diamond (C), substitutional erbium atom, charge -1; r2SCAN meta-GGA; displacement of Er from the lattice site: 0.00 Å
4H-SiC (P63mc), carbon-site erbium, 4H polytype, quasi-cubic (k) C site, charge +2, 1 unpaired electron, Er relaxed off the site; r2SCAN meta-GGA; displacement of Er from the lattice site: 0.99 Å